First-principles data

When diffusion of interstitial arsenic in wurtzite GaN (charge state -1) is calculated with r²SCAN (remark: In r2SCAN a form with the displaced host atom further from the guest, or the host further rearranged, lies up to 0.3 eV below the lowest compact form; this method missed its lab check), the migration barrier (within the (0 0 1) plane) is 1.74 eV.
We ran HSE on the (001) surface of SrCrO4 in P21/c (ending in O over 2 O, from the bulk band edges) and found that its electron affinity is 4.29 eV.
When the (101) facet of α-CaH2 (top layer CaH, then H, from the bulk band edges) is calculated with HSE, the ionization energy is 4.81 eV.
When praseodymium incorporated on the terbium sublattice (Pr_Tb) in TbSF in P4/nmm (in the growth that favours it most) is calculated with r2SCAN with HSE06 band edges, the formation energy with Fermi level in mid gap is 0.10 eV.
When the (0001) facet of AlZnLa3S7 in P6_3 (top layer Al, then 3 S (out of 4 S) and Zn, from the bulk band edges) is calculated with r²SCAN, the ionization energy is 6.28 eV.
We ran r²SCAN on the (0001) facet of Ca2NI in P6_3/mmc (top layer a half-occupied layer of I, then Ca) and found that its outer atoms move out from slab middle (I) is -0.12 Å.
When the (010) facet of CrAsO4 in Pnma (top layer a half-occupied layer of Cr, then O, from the bulk band edges) is calculated with HSE, the electron affinity is 3.24 eV.
When the (110) facet of Y2C3N6 in C2/m (top layer CN2, then Y, from the bulk band edges) is calculated with HSE, the ionization energy is 6.43 eV.
We ran r2SCAN+rVV10 on the (10-1) facet of Sn2AgYSe4 in P2/m (top layer a half-occupied layer of AgSnSe2, then YSnSe2, from the bulk band edges) and found that its ionization energy is 4.83 eV.
We ran r2SCAN+rVV10 with HSE06 band edges on iron incorporated on the tantalum sublattice (Fe_Ta) in sulvanite-type TaCu3Te4 and found that its zero phonon line (electron capture at charge 0) is 0.94 eV, its relaxation energy (electron capture at charge 0) is 0.05 eV, its emission peak if radiative (electron capture at charge 0) is 0.89 eV and its emission width at 300 K (electron capture at charge 0) is 0.12 eV.
We ran r2SCAN+rVV10 on the (1-10) surface of C12H10Dy2O16 in P-1 (ending in HO over H and H, from the bulk band edges) (remark: 4f levels left out) and found that its ionization energy is 7.42 eV.
We ran r2SCAN with HSE06 band edges on Ba2TiSnO6 in Fm-3m (remark: only lower bounds) and found that its p type limit above valence band is 0.89 eV and its n type limit below conduction band is 0.98 eV.